DFT results

## Ge4TeSe3, sheet
PBE0@PBE results
conduction band minimum below the vacuum level: 2.80 eV

## Ti₃ZrO₈ (space group P2/m, No. 10), point defect N_O (site 1 of 4), sublattice concentration 1/16
GGA-PBE results
unit-cell edge length a: 4.714 angstrom
unit-cell edge length b: 3.075 angstrom
lattice parameter c: 9.439 angstrom
average bond length at the dopant site (3 nearest neighbors): 2.098 angstrom
relative change in volume per atom: 1.196 %